Simulation summary

- clean (-111) face of HfO<sub>2</sub> in the monoclinic phase, Zr atom (in Cl3Zr; bonded to 3 Cl, and to 2 O of the surface) of the adsorbed product of the step ZrCl4 → ZrCl3* + Cl*, areal coverage of 0.76 per square nanometer: PBEsol ΔSCF on r2SCAN+rVV10 geometries (remark: its lab check passed, but had no case like this; its calibration, in a metal, may not carry over; the product may have lower forms; less sure for a transition metal in a compound) binding energy E<sub>b</sub> of the zirconium 3d5/2 level with respect to the vacuum level of the surface without adsorbates (calibrated to one measured line) 187.19 eV
- Mg at the Ru(0001)/N-terminated wurtzite AlN(000-1) coincidence interface, area per solute 0.76 nm², supercell with 4:3 surface cells, rotation angle 30°, in-plane strains in AlN of 0.5% and 0.5%: r2SCAN meta-GGA (remark: not checked against measurements; an idealized interface, with no sites tried inside the AlN; includes a transfer of charge that parted faces wouldn't have) E<sub>seg</sub>^FS, solute from a bulk substitutional site in Ru to the AlN fracture surface (negative = binding) -4.42 eV
- hexagonal La<sub>2</sub>O<sub>3</sub>, Sc substituting for La (Sc<sub>La</sub>), charge -1, spin 1/2, about Cs symmetry, nucleus: Sc with 4 O at 2.00 to 2.02 Å, part of the defect, 3.52 Å from the atom with the most spin: PBEsol on HSE06 geometries (remark: not checked against measurements; the cell is far too small for this state) eQV_zz/h at the ⁴⁵Sc nucleus -31.3 MHz
- Mo(PF<sub>3</sub>) on a tetragonal MoSi<sub>2</sub>(110) surface terminated by both Mo and Si atoms: optB88-vdW//rev-vdW-DF2 (remark: the same calculation in rev-vdW-DF2 missed its lab check; a ligand is bound by another atom than usual) reaction energy to form it from solid molybdenum and gaseous HF, PH<sub>3</sub> and H<sub>2</sub> -1.52 eV
- missing In atom with H added, near the boundary of amorphous HfO<sub>2</sub> on amorphous In<sub>2</sub>O<sub>3</sub>, z = 0.8 Å into amorphous In<sub>2</sub>O<sub>3</sub>, with z = 0 at interface 1: r2SCAN meta-GGA (remark: one site in one model; a metastable level in HSE06; the glass itself may hold the carrier; the same calculation in HSE06 missed its lab check) thermodynamic transition level ε(+1/0) relative to the valence band maximum of amorphous In<sub>2</sub>O<sub>3</sub> 0.43 eV, thermodynamic transition level ε(0/-1) relative to the valence band maximum of amorphous In<sub>2</sub>O<sub>3</sub> 0.40 eV, thermodynamic transition level ε(-1/-2) relative to the valence band maximum of amorphous In<sub>2</sub>O<sub>3</sub> 0.56 eV
- hydroxylated wurtzite ZnO(10-10) with 3.0 terminal OH, 3.0 bridging OH and 3.0 H<sub>2</sub>O per nm², Zr atom (in Cl3Zr; bonded to 3 Cl, and to 3 O of the surface) of the adsorbed product of the step O-H* + ZrCl4 → O-ZrCl3* + HCl, areal coverage of 0.75 per square nanometer: HSE06 ΔSCF on r2SCAN+rVV10 geometries (remark: not checked against measurements; the product may have lower forms; less sure, as electrons probably drifted into a level that the hole pulls down; less sure for a transition metal in a compound) Zr 3d5/2 binding energy shift relative to Zr bonded to 4 Cl in gas-phase ZrCl<sub>4</sub> -2.32 eV
- bare tetragonal SrTiO3(001), SrO-ended, ordered monolayer of the sulfonic acid C4H10O3S (R-SO3H → RSO3* + H*, R = butyl, H* on a surface anion): BEEF-vdW on rev-vdW-DF2 geometries (remark: not checked against measurements; a small difference, which magnifies errors) reaction energy ΔE<sub>r</sub> per molecule inserted into the monolayer (from 2.20 to 3.30 molecules/nm², negative if downhill) -2.6 eV, reaction energy ΔE<sub>r</sub> per molecule inserted into the monolayer (from 3.30 to 4.95 molecules/nm², negative if downhill) -1.2 eV
- near-interface Ge dangling bond with three Ge back-bonds at HfO<sub>2</sub>/Ge(001), 0.7 Å into the Ge from interface 2, the lower (001) face of Ge against HfO2, total charge 0, reaction: Ge-H + H′2 → Ge-H′ + HH′: r2SCAN meta-GGA (remark: one path at one site in one model; an end point may not be fully relaxed; the path dips below its start; not checked against measurements) initial-state energy E<sub>IS</sub> referenced to the isolated neutral passivated dangling bond and H<sub>2</sub>(g) 0.03 eV
- bare GaAs(110), C atom (bonded to H, O and 2 C) of intact adsorbed iPrOH, coverage 0.74 per nm²: HSE06 ΔSCF on r2SCAN+rVV10 geometries (remark: its lab check passed, but had no case like this) binding energy E<sub>b</sub> of the carbon 1s level with respect to the vacuum level of the surface without adsorbates (calibrated to one measured line) 292.06 eV
- amorphous In-Ga-O with In:Ga = 3:1, In atom (bonded to 6 O at 2.12 to 2.39 Å), melt-quench model no. 5, without defects: r2SCAN with semicore states (remark: such values missed their lab check, which had only other elements; a learned potential made the glass; the sign means little, as η is near 1) ¹¹⁵In C_Q 212 MHz
- BiSbTe3 (P2/m), P on Te's site, an ordered alloy, on the 2n site with 1 Sb + 2 Bi neighbours at a mean 3.04 Å: HSE06 + a hydrogenic model with r2SCAN's band mass (remark: an unsure finite-size correction; spin-orbit coupling matters here, and is left out; this method missed its lab check) acceptor level (0/-) above E<sub>v</sub> 0.00 eV, acceptor level (0/-) below E<sub>c</sub> 0.63 eV
- reaction Ir(CH2CHCHCH2)(Cp)* → Ir(cyclo[CCHCHCHCH])(CH2CHCHCH2)* + H* on Ir(111) precovered with 7.4 O per nm², supercell area of 1.61 nm²: rev-vdW-DF2 breaking C-H bond distance at the TS 1.65 Å, rigid-slab imaginary frequency at the first-order saddle point, given as a positive number 789 cm⁻¹, Bader charge on the adsorbate in the transition state (net) 0.38 e, zero-point vibrational energy correction to the forward reaction barrier -0.15 eV
- wurtzite GaN, In–vacancy defect pair (In<sub>Ga</sub>–V<sub>Ga</sub>), charge -2, spin 1/2, about Cs symmetry, nucleus: Ga with 4 N at 1.90 to 1.97 Å, 1.9 Å from the atom with the most spin, mean of 2 alike: PBEsol on HSE06 geometries C<sub>Q</sub>(⁶⁹Ga) 16.2 MHz, atomic spin population (Voronoi partitioning) -0.002 electrons
- initially bare Pd(111), after adsorbing 7.6 Br per nm², reaction HBr(g) → Br(surface) + 1/2 H2(g), 0.79 nm² cell: rev-vdW-DF2//r2SCAN+rVV10 (remark: r2SCAN+rVV10 missed its lab check; a rebuilt layer, which a real surface needn't reach; its electronic state is in doubt; r2SCAN+rVV10's magnetism here may be an artefact) integral reaction energy at this coverage, averaged from zero coverage -0.91 eV
- AlH3(N(CH3)3) adsorbed on Al-terminated θ-CuAl2(001) precovered with 6.2 I per nm², supercell area of 1.46 nm²: rev-vdW-DF2 (remark: this method missed its lab check on clean surfaces; the layer rearranges into a higher form than its reference, and a lower one may exist) E<sub>ads</sub> (negative if bound) -0.99 eV, change in adsorbate binding energy from the clean surface (positive = weakened, negative = strengthened) 0.76 eV
- the reaction AlH3Cl* + RuCl3* → RuHCl3* + AlH2Cl* on Al/Ru-terminated RuAl(110): r2SCAN+rVV10//rev-vdW-DF2 (remark: the same calculation in rev-vdW-DF2 missed its lab check; the path may rise further; only an estimate, as no saddle converged; the slab's lower magnetic state isn't used) barrier height from the separately adsorbed reactants 0.26 eV